Formula	Symmetry	Case	lab value	Method	Remark	Result
NdCuSn3	No. 107	-	-	HSE06	not the ground state	calculated band gap 0.00 eV
Co2Al2Pb	P-3m1	-	-	LDA (VWN)	-	density of states within about 0.2 eV of the Fermi level 0.707 states/eV per atom
MgZr2Pt9	No. 123	+2% biaxial strain in the (110) plane	-	EAM (force field)	-	volume 17.0 Å³ per atom
SnZrO3	No. 38	+1% biaxial strain in the (010) plane	-	HSE06	-	longest distance from O to its first shell of neighbours 2.266 Å; strain normal to the (010) plane -0.756 %
PbSrPBr	No. 160	-	-	r²SCAN+rVV10	-	calculated smallest direct gap 1.706 eV
Al3Ga3S6TeSe2	Cm	+3% biaxial strain in the (001) plane	-	r²SCAN+rVV10	-	electron effective mass 0.29 electron masses
Sr2MoO5	No. 107	-	-	MACE-MPA-0+D3(BJ) (machine-learned potential)	without LO-TO splitting	highest zone-center phonon 915 cm⁻¹
scandium nickel borocarbide (ScNi2B2C)	No. 139	-	-	PET-OMat-S (machine-learned potential)	-	volume 10.1 Å³ per atom
orthorhombic dichromium boride	-	+1.5% uniaxial strain along [100]	-	PBEsol	-	energy relative to the unstrained cell 3.202 meV/atom; uniaxial stress, positive in tension 7.554 GPa
RbCoBiCl6	P312	no spin	-	PBEsol	-	volume 29.8 Å³ per atom
A15 Cr3Rh	No. 223	-	-	HISS	-	volume 11.9 Å³ per atom
CoSn2	I4/mcm	-	a = 6.361, c = 5.45 Å (tetragonal)	r2SCAN	-	lattice constant a 6.314 Å; lattice constant c 5.432 Å; density 9.089 g/cm³; mean distance to the nearest neighbour 2.716 Å; shortest distance from Co to its first shell of neighbours 2.716 Å; longest distance from Co to its first shell of neighbours 2.716 Å
AuPbTeF	No. 129	-	-	HSE06	-	calculated smallest direct gap 1.479 eV
C2H2BClF3N	No. 2	-	-	r²SCAN+D3(BJ)	-	lowest optical phonon at the zone centre (negative if imaginary) 39.09 cm⁻¹
CsTlSe	P4/nmm	-	-	PBEsol	-	lowest optical phonon at the zone centre (negative if imaginary) -26.29 cm⁻¹
Nb3Ru	No. 223	-1% uniaxial strain along [111]	-	PBEsol	-	density of states within about 0.2 eV of the Fermi level 0.726 states/eV per atom; energy relative to the unstrained cell 0.841 meV/atom; uniaxial stress, positive in tension -1.621 GPa